PBEsol predicts that zinc at an interstitial site (Znᵢ) in 4H-SiC (4H structure, charge-neutral) (remark: from a small supercell, whose images affect the defect strongly) has a distance from Zn to C (the nearest C) of 1.85 Å, a stretching force constant between Zn and C (the nearest C) of 15.8 eV/Å², a distance from Zn to C (the 2nd nearest C) of 2.07 Å, a stretching force constant between Zn and C (the 2nd nearest C) of 5.4 eV/Å², a distance from Zn to C (the 3rd to 4th nearest C) of 2.09 Å and a stretching force constant between Zn and C (the 3rd to 4th nearest C) of 4.3 eV/Å².